Crystal; System; Functional; Remark; Result
HfS2 (P-3m1) with P on 2.08% of the S sites (6.2×10²⁰ cm⁻³); bulk layered host at its undoped r2SCAN+rVV10 lattice constants, regularly spaced neutral dopants, without spin-orbit effects; r2SCAN on r2SCAN+rVV10 geometries; "not checked against measurements; the valence band edge is ill-defined"; "calculated center of gravity of the minority-spin in-gap impurity band relative to the valence-band maximum 0.50 eV; calculated E_min − E_V for the minority-spin impurity band in the band gap 0.43 eV; calculated in-gap impurity band (IB) upper edge for minority spin (VBM = 0) 0.56 eV; minority-spin in-gap impurity band filling 0.0 %; weight of the minority-spin in-gap impurity states on the P site 33 %; weight of the minority-spin in-gap impurity band on the neighbors of P 20 %"
diamond:Ga (Fd-3m host, 1.56% Ga occupancy of the C sites, 2.8×10²¹ dopants per cm³); periodically repeated neutral dopants, lattice constants fixed at the undoped r2SCAN values, no SOC; LAK on r2SCAN geometries; "not checked against measurements; its carriers are neither clearly free nor bound; the valence band edge is ill-defined"; "calculated center of gravity of the minority-spin in-gap impurity band relative to the valence-band maximum 0.32 eV; calculated E_min − E_V for the minority-spin impurity band in the band gap 0.05 eV; calculated in-gap impurity band (IB) upper edge for minority spin (VBM = 0) 0.74 eV; minority-spin in-gap impurity band filling 72 %; weight of the minority-spin in-gap impurity states on the Ga site 21 %; weight of the minority-spin in-gap impurity band on the neighbors of Ga 30 %"